First-principles data

[SevenNet-l3i5 (machine-learned potential)] Ca1 Mo2 O8 Pb1 [#82]: bulk modulus B = 65 GPa
[r²SCAN+D3(BJ)] C16H28AgN2O2 [C2/c]: formation energy per atom = -0.18 eV atom⁻¹
[PET-MAD-S 1.6 (machine-learned potential)] As1 Ba2 Cu2 F2 Sb1 [#99] (remark: doubtful: it relaxed to a cell whose proportions differ from the given one's by over 8%): frequency of the lowest Γ-point optical mode (negative values denote imaginary frequencies) = -28.90 1/cm
[DFT-HSE06] Cd1 Ge1 K2 S1 Se3 [#35]: calculated density = 3.999 g/cm3, average nearest-neighbor distance = 2.626 angstrom, unit cell dimension a = 11.36 angstrom, lattice constant b = 11.42 angstrom, lattice parameter c = 6.812 angstrom